Computed values

compound  symmetry  theory  G [GPa]  Young's modulus (Y) [GPa]
CsLaSiO<sub>4</sub>  #19  r2SCAN  21  51
Sr<sub>4</sub>GeSiB<sub>4</sub>O<sub>14</sub>  #1  r2SCAN  58  144
SrPbLa2Ni2Ru2O12  P1  r2SCAN  65  171
La<sub>2</sub>Fe<sub>2</sub>Si<sub>2</sub>N  #12  r2SCAN  50  126
MoB<sub>2</sub>S<sub>4</sub>  #187  r²SCAN+rVV10  41  100
LiNbN<sub>2</sub>  #62  r2SCAN  62.7  160
LiCu<sub>3</sub>Re<sub>6</sub>Te<sub>3</sub>Se<sub>6</sub>S<sub>2</sub>  #167  r2SCAN  22  56
Ca<sub>8</sub>Cr<sub>3</sub>RhV<sub>4</sub>O<sub>24</sub>  #2  r²SCAN+U  103  261
Ti<sub>2</sub>BeB<sub>3</sub>  #44  r2SCAN  223  500
HfZrAl5Si  Imm2  r2SCAN  88  209
monoclinic copper germanium sulfide  -  r2SCAN  37  96
MoRe<sub>3</sub>CN  #156  r2SCAN  240  599